formula	symmetry	system	functional	remark	result
one Zn atom on free-standing graphene with a divacancy whose 4 rim atoms are replaced by N and O in turn	-	where it lands	r2SCAN+rVV10	-	electrons lost by Zn according to Bader charge analysis 0.74 e; Zn magnetic moment (Hirshfeld) 0.66 μ_B; M_tot 1 μ_B; minimum Zn–N separation 2.10 angstrom; minimum Zn–O separation 2.23 angstrom
gas-phase reaction Cr(CO)5(N2) → Cr(CO)5 + N2	-	-	a collision-limit estimate on CCSD(T)//PBE0-D3(BJ)	not checked against measurements	upper limit of log10 k∞ (k∞ in s⁻¹) at 200 °C 7.6; upper limit of log10 k∞ (k∞ in s⁻¹) at 300 °C 9.3; upper limit of log10 k∞ (k∞ in s⁻¹) at 400 °C 10.6
OH precursor or reactant on a fluorinated hexagonal wurtzite ZnO(10-10) surface with 11.9 fluorine atoms per nm²	-	molecular adsorbate, areal density 0.75 nm⁻²	r2SCAN+rVV10	the gap nearly closes, so it's sensitive to the cell and method; the surface is metastable, as it has a lower form; a bond of the surface opens	net Bader charge of the adsorbate -0.65 e; VL shift upon adsorption -0.28 eV; absolute net spin population of the adsorbate from Hirshfeld analysis 0.00 μ_B
bare Ir(111)	-	Hf atom (bonded to 4 N, and to 2 Ir of the surface) of intact adsorbed Hf(NMe2)4, coverage 0.98 per nm²	RPBE ΔSCF on r2SCAN+rVV10 geometries	not checked against measurements; less sure for a transition metal in a compound	core-level Hf 4f7/2 binding-energy shift (relative to Hf bonded to 4 N in gaseous Hf(NMe2)4, after adding the adsorbate-free surface's work function) 0.35 eV
C interstitial at the (-5 -3 4)/(-3 2 1) asymmetric GB (31°) of θ-CuAl2	-	MLIP stability rank 68/95 (rank 1 most stable), solute coverage 0.91 atoms/nm²	DFT (r2SCAN)	not checked against measurements; it moved off that site as it relaxed	energy change on segregation from the most stable site in bulk CuAl2 (negative for binding) -0.16 eV
TiSi2	Fddd	jump of one host Ti atom into a neighboring Ti vacancy, 3.19 Å jump with fractional vector 0.25, 0.25, -0.25, with a the shortest axis and c the longest	DFT-PBEsol	not checked against measurements	energy barrier Eb 3.85 eV
*CH3C(O)NCH + *O → *CH3C(O)NC + *OH on Ru(10-15)	-	-	RPBE//rev-vdW-DF2	-	reaction barrier referenced to the separately adsorbed reactants 1.53 eV
[PH2(NCO)]⁻ (loose complex) → H⁻ + PH(NCO) in the gas phase	-	-	ωB97M-V//ωB97X-D3(BJ)	not checked against measurements	ΔE_diss(0 K) 2.70 eV
InGaZnO4	P2/m, monoclinic	substitutional nitrogen impurity at the oxygen site, Ga and Zn ordered in rows, charge +4, C1 symmetry, local vibrational mode: the 3rd highest of 3 found about its light atoms, mostly of atoms other than the defect's N	DFT (r2SCAN)	its lab check passed, but had no case like this; further local modes may be missing	change in harmonic vibrational frequency on ¹⁵N labelling of the ¹⁴N atom of the defect -1.5 cm-1
Si-N cleavage reaction in the SiN_x wet etch by aqueous NH3 (model cluster Si(NH2)2F-NHSiH3)	-	with 3 extra explicit water molecules and 1 M etchant, via an associative route	r2SCAN-D4/SMD//B3LYP-D4	this method missed its lab check; probably overstates the barrier, as another protonated group would leave first; ωB97M-V's Si-N barriers are far below those from measured etch rates	Gibbs energy of activation at 25 °C taken as the largest increase from the reactants or any preceding minimum 91.0 kJ mol⁻¹; base-10 logarithm of the per-bond Eyring rate in s⁻¹ at 25 °C and an etchant concentration of 1 mol L⁻¹ -3.1
aluminum-doped Hf0.5Zr0.5O2, monoclinic P21/c polymorph, 6.25% cation-site substitution, 1.56% of O sites vacant as compensation	-	Hf15Zr15Al2O63 SQS supercell, one configuration, matched to the polar phase's (001) plane at -2% biaxial strain, own lowest-energy orientation	r2SCAN+rVV10	not checked against measurements	εr^S (static, mean) 18.1; static permittivity normal to the film at fixed strain, with its long axis along the film's normal and its twofold axis in the film's plane 15.7; ⟨ε∞⟩ 4.67; lowest principal clamped static permittivity ε^S 15.0; middle principal static relative permittivity at fixed strain 19.0; largest principal static dielectric constant at fixed strain 20.4
amorphous In-Ga-Zn oxide (In:Ga:Zn = 3:2:1)	-	In atom (bonded to 5 O and 1 H; to 6 O without the defect; 1.79 Å from the defect) at an O vacancy holding one H (charge -1; as H on metal; the missing O was bonded to 2 In and 2 Ga; nearest metals In at 2.0 Å, In at 2.3 Å, Ga at 2.3 Å, Ga at 2.3 Å and In at 2.9 Å)	DFT (r2SCAN)	not checked against measurements; a learned potential made the glass; it may ionize in a larger cell; metals trap two of the electrons, and in HSE06 such forms are almost never as stable as charge +1; without the cell's charged background, about 0.2 eV higher per unit of positive charge; with the core hole its sign may differ	initial-state In 1s binding energy relative to the average for indium in the defect-free film 0.08 eV; ΔEB(In 1s, initial state) with respect to the same site in the defect-free cell 0.21 eV
amorphous HfO2 surface with an OH density of 6.7 nm⁻²	-	reaction HfCl4 → HfCl3* + Cl* at a full inhibitor layer of 2,2,6,6-tetramethyl-3,5-heptanedione (enol) (bound by Hthd + OH* → C11H19O2* + H2O; 1.7 per nm²), cell footprint 1.19 nm², gas pressure set to 10 Pa	transition-state theory on ωB97M-V//r2SCAN+rVV10	not checked against measurements; from a constrained structure, not a true saddle; one patch of a glass that a learned potential made; the top may be a constrained point on the way into the layer; with estimated vibrations	log10 of the forward rate constant from the adsorbed state (s⁻¹) at 250 °C 1.2
amorphous In-Ga-Zn oxide (In:Ga:Zn = 1:4:1)	-	O atom (bonded to 2 In and 1 Ga; 3.24 Å from the defect) at an O vacancy (charge +2; the missing O was bonded to 1 In and 2 Ga; nearest metals Ga at 2.6 Å, In at 2.7 Å, Ga at 3.1 Å, Ga at 3.3 Å and Zn at 3.4 Å)	LAK on r2SCAN geometries	such values missed their lab check; a learned potential made the glass; includes a lasting rearrangement of the glass	electric quadrupole coupling constant C_Q of the O-17 nucleus 5.44 MHz
Y3Cu4Ge4	Immm, orthorhombic	structure optimized with r2SCAN, axes chosen so that c > b > a	HSE06 + Boltzmann transport with a constant mean free path	not checked against measurements	three-axis average of the transverse orbital MR at a field-mean free path product of 100 T nm 1.5 %; three-axis average of the transverse orbital MR at a field-mean free path product of 1000 T nm 38 %; orbital contribution to the longitudinal magnetoresistance at Bλ = 100 T nm, averaged over x, y and z 0.49 %; orbital contribution to the longitudinal magnetoresistance at Bλ = 1000 T nm, averaged over x, y and z 9.3 %
bare Cu2O(111)	-	ordered monolayer of the phosphonic acid C11H25O3P (R-PO(OH)2 → RPO3H* + H*, R = undecyl, H* on a surface anion)	BEEF-vdW on rev-vdW-DF2 geometries	this kind of calculation missed its lab check; a non-stoichiometric surface may be more stable; at one density or more, not every molecule is bonded to the surface; at one density or more, protons moved, so the layer isn't quite the equation's product; at one density or more, includes a rearrangement of the surface	molecular surface concentration (3.23 or 4.84, whichever has the lower energy per molecule) 3.23 molecules/nm²
hexagonal wurtzite Al0.75Sc0.25N with a cation-site Ca fraction of 4.17% and an anion-site O fraction of 4.17%	-	unstressed, disorder represented by a single Al34Sc12Ca2N46O2 quasirandom cell	r2SCAN+rVV10	-	ECN(N) 3.7; mean N bond length 1.934 angstrom; ECN(O) 3.2; mean O bond length 1.892 angstrom
the aqueous equilibrium [Ru(C2H7NO)(H2O)4]³⁺ ⇌ [Ru(C2H6NO)(H2O)4]²⁺ + H⁺	-	ligand, in any protonation state: ethanolamine	ωB97M-V/SMD//B3LYP-D4 with 12 explicit outer waters	this method missed its lab check; the method's mean absolute error on like measurements is 1.6 log units	acid ionization constant (pK_a) at 25 °C -0.8; standard molar Gibbs energy of reaction at 25 °C -4.3 kJ mol⁻¹
Si(100)-(2×1), with one Cl on each dimer atom	-	C atom (in C2H6N; bonded to 3 H and N; one of 4 alike) of reacted Sn(NMe2)4 (split into C4H12Cl2N2Sn (with Cl2 from the slab, with no bond to the surface) and 2 × C2H6N (on Si)), coverage 0.85 per nm²	PBEsol ΔSCF on r2SCAN+rVV10 geometries	not checked against measurements; other products may be lower	ΔEB(C 1s) vs. gas-phase Sn[N(CH3)2]4 (C bonded to 3 H and N) -0.72 eV
reaction C2H5* → CH3* + CH2* on hexagonal MoSi2(10-11)	-	-	non-spin-polarized r2SCAN+rVV10//rev-vdW-DF2 in VASP	the same calculation in rev-vdW-DF2 missed its lab check; these minima needn't be the lowest	forward activation energy from the local minimum immediately preceding the transition state 2.185 eV; Ea,rev from the local minimum directly following the TS 1.478 eV
a-In–Ga–Zn–O with cation ratio In:Ga:Zn = 10:1:1	-	Zn atom (neighbours O at 1.95, 1.98, 2.00 and 2.08 Å; H at 1.75 Å; nearest metal In at 3.07 Å; 1.75 Å from the defect) at interstitial H (charge 0; as H on metal; nearest metals Zn at 1.7 Å, In at 2.2 Å, In at 2.8 Å, In at 3.0 Å and Ga at 3.2 Å)	LAK on r2SCAN geometries	a learned potential made the glass; the structure isn't a minimum in HSE06; this form is never the stable one in HSE06	Ns↑ − Ns↓ in the atom's PAW sphere -0.009 electrons; l = 1 projected spin population in the atom's PAW augmentation sphere -0.002 electrons; l = 2 spin population in the atom's PAW augmentation sphere 0.082 electrons
an isolated pair of neutral Al and Ni atoms	-	lowest electronic state found	scalar-relativistic r2SCAN	-	energy spacing of the two most stable electronic configurations identified at an interatomic distance of 1.3 Å 0.84 eV; energy spacing of the two most stable electronic configurations identified at an interatomic distance of 1.8 Å 0.68 eV; energy spacing of the two most stable electronic configurations identified at an interatomic distance of 2 Å 0.07 eV
reaction of H3O⁺(aq) with the GaAs model cluster Ga(OH)2(H2O)-AsH2 that hydrolyzes the Ga–As bond	-	reactants plus 2 explicit H2O, etchant conc. 1 M, hydrolysis route	PBE0-D3(BJ)/SMD//B3LYP-D4	this method missed its lab check; the change with temperature is unreliable; the metal has fewer neighbors than in many solids, so may react far more easily than its film; the metal may hold too few waters; ωB97M-V's barriers on metals are below measured ones	base-10 logarithm of the per-bond Eyring rate in s⁻¹ at 80 °C and an etchant concentration of 1 mol L⁻¹ 3.6; base-10 logarithm of the per-bond Eyring rate in s⁻¹ at 160 °C and an etchant concentration of 1 mol L⁻¹ 5.3
e + AsH2(NH2) → H + AsH(NH2)+ + 2e (dissociative ionization, gas phase)	-	-	CCSD(T)//ωB97X-D3(BJ)	not checked against measurements	thermodynamic threshold (T = 0 K) 10.24 eV